Within DFT (r2SCAN), the (221) surface of TbIrGa3 (Pm-3m) is found to have an E_surf of 1.4 J/m². Within DFT (r2SCAN), the (10-11) surface of PrMg2Ni7Al2 (R-3m) (spin-paired calculation) is found to have an E_surf of 1.5 J/m². Within DFT (r2SCAN), the (-111) surface of NaAg7Ga8Se8S8 (P1) is found to have an E_surf of 0.4 J/m². The (302) surface of RhPSe (P2_13) was studied in DFT (r2SCAN), where its E_surf equals 1.5 J/m². The (011) surface of BaMoSiO6 (Fddd) was studied in DFT (r2SCAN) (remark: perhaps lowered by a distortion), where its E_surf equals 0.6 J/m². Within DFT (r2SCAN), the (101) surface of AgCuHgSnSe4 (I-4) is found to have an E_surf of 0.3 J/m². The (110) surface of Te2SO7 (Pmn2_1) was studied in r2SCAN+D4, where its E_surf equals 0.5 J/m². Within DFT (r2SCAN), the (107) surface of Ti3Cu4 (I4/mmm) is found to have an E_surf of 2.1 J/m². The (130) surface of LiCu7Ga8O16 (C2/m) was studied in DFT (r2SCAN), where its E_surf equals 1.0 J/m². The (0001) surface of WRu5 (P-62m) was studied in DFT (r2SCAN), where its E_surf equals 2.7 J/m². Within r2SCAN+rVV10, the (11-1) surface of Pb7HgTi12O32 (Cm) is found to have an E_surf of 0.9 J/m². Within DFT (r2SCAN), the (001) surface of Hf15TaC8N8 (P1) is found to have an E_surf of 2.5 J/m². Within DFT (r2SCAN), the (101) surface of Sr4SnN4 (P-1) is found to have an E_surf of 0.8 J/m². Within DFT (r2SCAN), the (105) surface of gamma-SrRh2As2 is found to have an E_surf of 0.7 J/m². The (011) surface of La3Mg4Rh4 (Immm) was studied in DFT (r2SCAN), where its E_surf equals 0.8 J/m². The (151) surface of YAu4Si2 (Cmmm) was studied in DFT (r2SCAN), where its E_surf equals 1.0 J/m². Within DFT (PBEsol), the (111) surface of TaW3B4 (Pmm2) is found to have an E_surf of 2.9 J/m². Within r2SCAN+rVV10, the (103) surface of AgCu2SbSe4 (I-42m) is found to have an E_surf of 0.5 J/m². The (110) surface of Ti4NiBi2 (I4/mcm) (spin-paired calculation) was studied in DFT (r2SCAN), where its E_surf equals 0.8 J/m². The (101) surface of ThTcGe2 (Pnma) was studied in r2SCAN+rVV10, where its E_surf equals 1.4 J/m². The (100) surface of Pt5Si2 (C2/c) was studied in DFT (r2SCAN), where its E_surf equals 1.6 J/m². Within r2SCAN+rVV10, the (311) surface of HfRhCu2 (F-43m) (remark: perhaps lowered by a distortion) is found to have an E_surf of 2.2 J/m². The (051) surface of AgBi3 (Imm2) was studied in r2SCAN+rVV10, where its E_surf equals 0.5 J/m². The (11-20) surface of Th2Al3Si (P6/mmm) was studied in DFT (r2SCAN), where its E_surf equals 1.3 J/m².